DFT results

At the PBE0-D3(BJ)//ωB97X-D3(BJ) level, the gas-phase dissociative electron attachment e⁻ + GeCl3(dmp) → GeCl2(dmp)⁻ (rearranged) + Cl (dmp: 3-dimethylaminopropyl) (remark: not checked against measurements) shows a thermodynamic energy threshold E_thr at 0 K of 1.26 eV. At the DD-PBE0 level, an O-O dimer formed by self-trapped holes (peroxide, defect charge +2) in a-InGaZnO4 at a reduced mass density of 5.53 g/cm³ (on atoms within a few Å of an O site at the top of the valence band, originally bonded to Ga at 1.83 Å, Zn at 1.90 Å, Zn at 1.91 Å, Fermi level at the conduction band minimum, against the perfect film) (remark: a learned potential made the glass; not checked against measurements, and a related check on crystals missed; one site in one model) shows a formation energy at charge +2 of 5.04 eV.